First-principles data

K2OsBr6 (potassium hexabromoosmate(IV)) (I4/mmm, #139); r²SCAN+rVV10; distance to the next valence band of its spin 0.43 eV
HfV2MoO6 (R3, #146); r²SCAN+U; distance to the next valence band of its spin 0.00 eV
TlMnScS3 (Cmcm, #63); r2SCAN meta-GGA; distance to the next valence band of its spin 0.34 eV
K2Ag2PuS4 (C2/m, #12); r2SCAN meta-GGA; distance to the next valence band of its spin 0.00 eV
BaPd2F8 (C2/m, #12); r2SCAN meta-GGA; distance to the next valence band of its spin 0.03 eV
Cs2Cu2NpSe4 (C2/m, #12); r²SCAN+rVV10; distance to the next valence band of its spin 0.03 eV
K2CoS2 (Ibam, #72); r²SCAN+rVV10; distance to the next valence band of its spin 0.05 eV
CsGdZnO3 (Cmcm); r2SCAN meta-GGA; distance to the next valence band of its spin 0.00 eV
Na4EuSi2Se6 (C2, #5); r²SCAN+rVV10; distance to the next valence band of its spin 0.00 eV; distance to the valence top of the other spin 2.27 eV
TiTa2O6 (C2/m); r²SCAN+U; distance to the next valence band of its spin 0.73 eV
KCoTiO4 (I-4, #82); r²SCAN+U; distance to the next valence band of its spin 0.37 eV
Ba4CoNbO8 (Cmmm, #65); r²SCAN+U; distance to the next valence band of its spin 0.31 eV
FeN2F2 (C2/m, #12); r²SCAN+rVV10; distance to the next valence band of its spin 2.05 eV
RaFeCl4 (I4122, #98); r²SCAN+U+rVV10; distance to the next valence band of its spin 1.18 eV
CuSiO3·H2O (R-3); r2SCAN meta-GGA; distance to the next valence band of its spin 0.00 eV
NaCa2MnBr8 (P2/m); r²SCAN+U+rVV10; distance to the next valence band of its spin 0.01 eV
FrTiSe2 (C2/c, #15); r²SCAN+rVV10; distance to the next valence band of its spin 0.01 eV
Co3VSe4 (R3m, #160); r2SCAN meta-GGA; distance to the next valence band of its spin 0.00 eV
CaNi2(P2O7)2 (P1, #1); r²SCAN+U; distance to the next valence band of its spin 0.02 eV
Ba2Cu3O5 (Cmmm, #65); r2SCAN meta-GGA; distance to the next valence band of its spin 0.32 eV
K3NaCu2F9 (P-3m1, #164); r2SCAN meta-GGA; distance to the next valence band of its spin 0.93 eV
Ca2FeN2 (C2/m, #12); r2SCAN meta-GGA; distance to the next valence band of its spin 0.29 eV
Na2Cu2US4 (C2/m, #12); r2SCAN meta-GGA; distance to the next valence band of its spin 0.46 eV
FrRuS2 (Immm, #71); r²SCAN+rVV10; distance to the next valence band of its spin 0.03 eV
Na4AgPd3O8 (C2/m); r2SCAN meta-GGA; distance to the next valence band of its spin 0.15 eV
perovskite CeLuO3; r²SCAN+U; distance to the next valence band of its spin 0.00 eV; distance to the valence top of the other spin 2.28 eV
Ca3Fe2N4 (Imm2, #44); r2SCAN meta-GGA; distance to the next valence band of its spin 0.00 eV
Ba2Cu(AsO4)2 (C2/m, #12); r2SCAN meta-GGA; distance to the next valence band of its spin 0.51 eV
Sr6MnN5 (P63/mcm, #193); r2SCAN meta-GGA; distance to the next valence band of its spin 0.00 eV
K2RuCl2F4 (C2/m); r2SCAN meta-GGA; distance to the next valence band of its spin 0.01 eV
FeTe2O5 (Pna21, #33); r²SCAN+U; distance to the next valence band of its spin 0.00 eV
Cs2PaI2Br4 (C2/m); r²SCAN+rVV10; distance to the next valence band of its spin 1.89 eV; distance to the valence top of the other spin 1.91 eV